Simulation summary

Crystal	Case	Theory	Remark	Result
amorphous Si3N4 with surface densities of 4.3 NH2 and 4.3 NH per nm²	tricarbonyl(trimethylenemethane)ruthenium adsorbed on a full inhibitor layer of 1,2-ethanedithiol (bound by ethanedithiol + NH2* → C2H5S2* + NH3; 3.4 per nm²), less one molecule per cell,, 1.16 nm² supercell, gas pressure 10 Pa	transition-state theory on optB88-vdW//r²SCAN+rVV10	not checked against measurements; one patch of a glass that a learned potential made; the reference layer relaxed to a lower form; the slab has a lower form; with estimated vibrations	log10 of the equilibrium fractional coverage by the intact molecule, ignoring reactions (250 °C) -5.1
bare TiN(100)	reaction [C4H9S]* + CCTBA → [C4H9S]Co2(CO)5(C6H10)* + CO (CCTBA = dicobalt hexacarbonyl tert-butylacetylene) at a full inhibitor layer of butanethiol (bound by BuSH → C4H9S* + ½ H2; 5.6 per nm²), less one molecule per cell,, 1.78 nm² cell, gas at 10 Pa	transition-state theory on r²SCAN+rVV10	not checked against measurements; a structure isn't fully relaxed; from a constrained structure, not a true saddle; its electronic state is in doubt; the reference layer relaxed to a lower form; with estimated vibrations	Arrhenius activation energy of the reaction from the adsorbed state (250 °C) 4.58 eV; log10 of the prefactor of the reaction from the adsorbed state in s⁻¹ (250 °C) 12.9; log10 of the rate constant of the reaction from the adsorbed state in s⁻¹ (250 °C) -31.2
bare Cu(111)	reaction [C3H7O]* + Hf(NMe2)4 → NMe2* + [C3H7O]Hf(NMe2)3 (Hf(NMe2)4 = tetrakis(dimethylamido)hafnium) at a full inhibitor layer of isopropanol (bound by iPrOH → C3H7O* + ½ H2; 3.4 per nm²), 1.48 nm² cell, gas at 10 Pa	transition-state theory on optB88-vdW//r²SCAN+rVV10	not checked against measurements; from a constrained structure, not a true saddle; with estimated vibrations	log10 of the net rate per site in s⁻¹, ignoring competing reactions (150 °C) -6.0; log10 of the net rate per site in s⁻¹, ignoring competing reactions (250 °C) -5.9; log10 of the net rate per site in s⁻¹, ignoring competing reactions (350 °C) -5.8
clean Ru(0001) surface	reaction HfCl4 → HfCl3* + Cl* at a full inhibitor layer of acetone (bound by acetone → C3H5O* + ½ H2; 4.4 per nm²), 1.57 nm² supercell, gas pressure 10 Pa	transition-state theory on rev-vdW-DF2//r²SCAN+rVV10	not checked against measurements; from a constrained structure, not a true saddle; the inhibitors move aside, over an unknown barrier; the product can fall back, so it assumes a further step that takes 1 s; the top may be a constrained point on the way into the layer; with estimated vibrations	log10 of the net rate per site in s⁻¹, ignoring competing reactions (150 °C) -1.6; log10 of the net rate per site in s⁻¹, ignoring competing reactions (250 °C) -3.8; log10 of the net rate per site in s⁻¹, ignoring competing reactions (350 °C) -5.3
AlN(0001), with NH2 on three in four of the top Al atoms and NH3 on the rest, carrying the product of N-H* + RuCp2 → N-Ru(C5H5)* + CpH	reaction Ru(C5H5)* + H2 → RuH* + CpH, 1.00 nm² supercell, gas pressure 10 Pa	transition-state theory on HSE06-D3(BJ)//r²SCAN+rVV10	not checked against measurements; a structure isn't fully relaxed; an approximate top, which may be no true saddle; the polar slab has an unscreened field; the reference surface relaxed to a lower form; the saddle covers only part of the step	Arrhenius activation energy of the reaction from the adsorbed state (250 °C) 1.73 eV; log10 of the rate constant of the reaction from the adsorbed state in s⁻¹ (250 °C) -5.9; log10 of the reverse rate constant in s⁻¹ (250 °C) 8.1; log10 of the forward rate per site in s⁻¹, ignoring the reverse reaction (250 °C) -13.3
amorphous HfO2 with 6.7 OH per nm², carrying the product of O-H* + Ru(C6H6)(chd) → O-Ru(C6H6)(chd·H)*	reaction Ru(C6H6)(chd·H)* + H2 → RuH(C6H6)(chd·H)* + H* (with that H on an atom that held the fragment), 1.19 nm² cell, gas at 10 Pa	transition-state theory on r²SCAN+rVV10	not checked against measurements; a barrierless path may exist; a lower path may exist; one patch of a glass that a learned potential made; with estimated vibrations	log10 of the prefactor of the reaction from the adsorbed state in s⁻¹ (250 °C) 11.1; log10 of the rate constant of the reaction from the adsorbed state in s⁻¹ (250 °C) -6.5
wurtzite CoO(0001) with 5.7 bridging OH per nm² (a model of cobalt's native oxide), carrying the product of O-H* + RuCpEt(CO)2 → O-RuEt(CO)2* + CpH	H2 adsorbed, supercell area of 1.40 nm²	HSE06-D3(BJ)//r²SCAN+rVV10	not checked against measurements	molecular adsorption energy (negative if bound) -0.14 eV
clean W(110) surface	reaction Hf(NMe2)4 → C8H23HfN4* + H* (by C-H scission; Hf(NMe2)4 = tetrakis(dimethylamido)hafnium) at a full inhibitor layer of pentanenitrile (bound by BuCN → C5H8N* + ½ H2; 2.7 per nm²), less one molecule per cell,, supercell area of 1.48 nm²	r²SCAN+rVV10	an unconfirmed saddle	Bader charge of the reacting W atom at the transition state 0.21 e; Bader charge of the reacting C atom at the transition state 0.31 e; Bader charge of the reacting H atom at the transition state -0.22 e